InGaZnO4 (amorphous, low density, 4.75 g/cm³), Zn atom (neighbours O at 1.92, 1.97 and 2.00 Å; H at 1.65 Å; nearest metal Zn at 2.78 Å; 1.65 Å from the defect) at an O vacancy holding two H (charge 0; as two H on metals; the missing O was bonded to 1 Ga and 2 Zn; nearest metals Ga at 1.8 Å, Zn at 2.0 Å, Zn at 2.8 Å, In at 2.9 Å and Ga at 3.7 Å) / HSE06 ΔSCF on r2SCAN geometries (remark: not checked against measurements; a learned potential made the glass) / Zn 2p chemical shift in binding energy, referenced to the average of all Zn sites in the defect-free film: 0.16 eV